Simulation summary

| formula | space group | system | method | remark | result |
|---|---|---|---|---|---|
| tetragonal ordered AlP₀.₂₅As₀.₅Sb₀.₂₅ | I4̄2m | under uniaxial strain of +2% in the [100] direction | r²SCAN | without LO-TO splitting | maximum zone-center phonon frequency (no LO-TO splitting) 406 cm-1 |
| orthorhombic SrAl₂O₄ (strontium aluminate) | Pnma | - | r²SCAN | - | unit-cell edge length a 9.230 angstrom; unit-cell edge length b 2.906 angstrom; unit cell dimension c 10.60 angstrom; density ρ 4.803 g/cc; average distance from each atom to its closest neighbor 1.998 angstrom; minimum first-shell coordination distance d_min of Sr 2.432 angstrom |
| orthorhombic ordered Ga₀.₅Al₀.₅As₀.₇₅Sb₀.₂₅ | Cmm2 | - | r²SCAN | - | hole effective mass m_h* harmonically averaged over directions 0.172 m_e |
| tetragonal CdZn₂S₃ | I4̄m2 | (001)-plane biaxial strain: +2.25% | LDA | - | calculated VBM–CBM gap 1.48 eV |
| rhombohedral ordered Mg₀.₈Zn₀.₂S | R3̄m | - | TASK | - | hole effective mass m_h* harmonically averaged over directions 1.022 m_e |
| tetragonal AgAlSnS₄ | I4̄ | lattice parameters set to AgAlSnSe₄ values | HSE | - | calculated VBM–CBM gap 2.46 eV |
| BaSrTe2 | R-3m | -1.5% uniaxial strain along [11-20] | r²SCAN | - | calculated E_g^dir 2.522 eV |
| tetragonal CuAuI₂ | P4̄m2 | - | N12 | - | excess enthalpy over a mechanical mixture of F4̄3m CuI and F4̄3m AuI 7.740 meV per atom |
| In3P2N | I-4m2 | - | r²SCAN | doubtful: differences from other cells or methods may come from unequal k-meshes, smearings or other settings | lowest zone-center optical phonon frequency (negative if imaginary) 59.78 cm-1 |
| tetragonal Zn₂PdNi | P4/mmm | - | HISS | - | lowest zone-center optical phonon frequency (negative if imaginary) 122.0 cm-1 |
| cubic KLaSi₂O₆ | Fm3̄m | - | MACE-MPA-0 (machine-learned potential) | - | bulk modulus 216 GPa |
| α-NaBH4 | F-43m | - | DSH | - | calculated VBM–CBM gap 10.04 eV |